Calculated properties

AgYBaSSe₂ (Cmcm, no. 63), P on the Se site (PSe), 1 of 12 replaced
functional: r2SCAN
lattice constant a: 4.232 Å
b-axis length: 14.02 Å
lattice constant c: 10.51 Å
doped-site bond distance d_avg, averaged over the 3 nearest neighbours: 2.692 Å
atomic volume change ΔΩ/Ω_0: -0.483 %

SnMnCuSe₄ (Imma, no. 74)
functional: r2SCAN
lattice constant a: 7.597 Å
b-axis length: 7.740 Å
lattice constant c: 10.71 Å

Mn₂ScYCSi₂ (Cm, no. 8), Cu on the Mn site (CuMn) (site 1 of 2), 1 of 8 replaced
functional: r2SCAN
lattice constant a: 10.45 Å
b-axis length: 3.745 Å
lattice constant c: 6.750 Å
average distance from the dopant site to its nearest neighbor: 1.948 Å
atomic volume change ΔΩ/Ω_0: 0.023 %

Cd₄S₂SeTe (Amm2, no. 38)
functional: r2SCAN
lattice constant a: 4.332 Å
b-axis length: 8.660 Å
lattice constant c: 12.19 Å

HfS₃ (hafnium trisulphide) (P2₁/m, no. 11), Ga on the Hf site (GaHf), 1 of 8 replaced
functional: r²SCAN+D3(BJ)
lattice constant a: 5.101 Å
b-axis length: 3.615 Å
lattice constant c: 9.048 Å
doped-site bond distance d_avg, averaged over the 8 nearest neighbours: 2.747 Å
atomic volume change ΔΩ/Ω_0: 1.387 %

AlBa₂Te₄ (P2₁/m, no. 11)
functional: r2SCAN
lattice constant a: 8.148 Å
b-axis length: 6.805 Å
lattice constant c: 9.922 Å

CoYSi (P4/nmm, no. 129), Sc on the Y site (ScY), 1 of 8 replaced
functional: r2SCAN
lattice constant a: 3.880 Å
doped-site bond distance d_avg, averaged over the 8 nearest neighbours: 2.791 Å

Ni₃N (trinickel nitride) (P6₃22, no. 182), S on the N site (SN), S doping level: 16.7%
functional: r2SCAN
lattice constant a: 4.673 Å
lattice constant c: 4.238 Å
doped-site bond distance d_avg, averaged over the 6 nearest neighbours: 2.089 Å
atomic volume change ΔΩ/Ω_0: 4.389 %